DFT results

| Formula | Case | Theory | Remark | log₁₀ of the barrier-crossing rate (s⁻¹ per free site) from the gas phase at 25 °C and 1 Torr | log₁₀ of the barrier-crossing rate (s⁻¹ per free site) from the gas phase at 250 °C and 1 Torr | log₁₀ of the barrier-crossing rate (s⁻¹ per free site) from the gas phase at 600 °C and 1 Torr | log₁₀ of the surface reaction rate constant k (s⁻¹) from the adsorbed state at 25 °C | log₁₀ of the surface reaction rate constant k (s⁻¹) from the adsorbed state at 250 °C |
|---|---|---|---|---|---|---|---|---|
| α-cristobalite SiO2(101) surface with a coverage of 4.9 F/nm² | etch step (*O)2SiF2 + CF3(g) → (*O)SiF2(CF3) + *O• (CF3• breaking the Si-O back bond, from the Si side; once the site has reacted with 1 HF), in-plane cell area of 1.63 nm² | transition-state theory on HSE06-D3(BJ)//r2SCAN+rVV10 with a ωB97M-V cluster correction | r2SCAN+rVV10 missed its lab check on barriers; a lower path may exist; its electronic state is in doubt; semilocal DFT tends to lower or remove radicals' barriers | -42.3 | -23.4 | -13.0 | -34.0 | -14.4 |